L1₂ Al3Sc Σ11 (113)[1-10] symmetric tilt grain boundary with Co replacing Al, solute concentration per unit boundary area: 0.9 nm⁻²; PBEsol + Landauer transport (remark: the same calculation in r2SCAN missed its lab check on pure metals' clean boundaries; the solute hardly binds there; the solute's site lies off the boundary plane; what a magnetic solute adds depends strongly on the functional; the functionals differ on the solute's moment; may not be converged; its magnetic state is unsure); RA of the spin-up channel alone 3.62 fΩ m²; specific resistance of the spin-down channel 3.69 fΩ m²
Mn substituting for Cu at the Σ5 (310)[001] symmetric tilt grain boundary in θ-CuAl2, solute concentration per unit boundary area: 1.1 nm⁻²; PBEsol + Landauer transport (remark: the same calculation in r2SCAN missed its lab check on pure metals' clean boundaries; may include another fault beside the boundary; the solute hardly binds there; the solute's site lies off the boundary plane; the functionals differ widely on the added resistance; what a magnetic solute adds depends strongly on the functional; the functionals differ on the solute's moment; may not be converged); RA of the spin-up channel alone 1.02 fΩ m²; specific resistance of the spin-down channel 1.47 fΩ m²
Σ7(321)[-111] symmetric tilt GB of CsCl-type RuAl with Mn replacing Al, solute concentration per unit boundary area: 3.0 nm⁻²; PBEsol + Landauer transport (remark: the same calculation in r2SCAN missed its lab check on pure metals' clean boundaries; the solute hardly binds there; the solute's site lies off the boundary plane; what a magnetic solute adds depends strongly on the functional; may not be converged); RA of the spin-up channel alone 2.92 fΩ m²; specific resistance of the spin-down channel 2.99 fΩ m²
Co at the Σ7 (0001) twist grain boundary in hcp Ru, substituting for Ru, 0.75 solute atoms per nm²; r2SCAN + Landauer transport (remark: this method missed its lab check on pure metals' clean boundaries; what a magnetic solute adds depends strongly on the functional; the functionals differ on the solute's moment; may not be converged); RA of the spin-up channel alone 1.26 fΩ m²; specific resistance of the spin-down channel 1.25 fΩ m²